gas-phase silylation reaction In(CH3)3 + Si2H6 → In(SiH3)(CH3)2 + SiH3CH3 by ωB97X-D3(BJ) → r(In–Si) for the bond formed in the first product 2.55 angstrom, Mayer bond index for the In-Si bond formed in the first product 0.92, Hirshfeld charge q(In) in the first product 0.51 e, distance between the newly bonded Si and C atoms in the second product 1.87 angstrom, Mayer bond order of the new Si-C bond in the second product 1.10, Hirshfeld (stockholder) charge on the second product's Si atom 0.31 e
gaseous In(SiH3)2, name: bis(silyl)indium by ωB97X-D3(BJ) → In–Si distance (center to ligand) 2.570 angstrom, Si–In–Si angle 125 deg
gaseous In(SiH3), name: (silyl)indium by ωB97X-D3(BJ) → distance between In and Si 2.687 angstrom
gaseous In(SiMe3)3 by PBE0-D3(BJ) → coordination bond length In-Si, central atom to ligand 2.600 angstrom, intrinsic atomic orbital partial charge on the central indium 0.10 e, net atomic charge of the central indium atom by Bader partitioning 0.34 e
gas-phase silylation reaction In(CH3)3 + SiHCl3 → In(SiCl3)(CH3)2 + CH4 by ωB97X-D3(BJ) → r(In–Si) for the bond formed in the first product 2.55 angstrom, Mayer bond index for the In-Si bond formed in the first product 0.86, Hirshfeld charge q(In) in the first product 0.52 e, distance between the newly bonded H and C atoms in the second product 1.10 angstrom, Mayer bond order of the new H-C bond in the second product 1.00